{"formula": "Ga2AsP(001) with a ZrMo2 overlayer", "xc": "r2SCAN with HSE06 band edges", "remark": "this method failed its lab check", "φBn [eV]": 0.99, "φBp [eV]": 0.81}
{"formula": "6H-SiC(000-1) with a VPt overlayer", "xc": "r2SCAN with HSE06 band edges", "remark": "this method failed its lab check", "φBn [eV]": 0.97, "φBp [eV]": 1.94}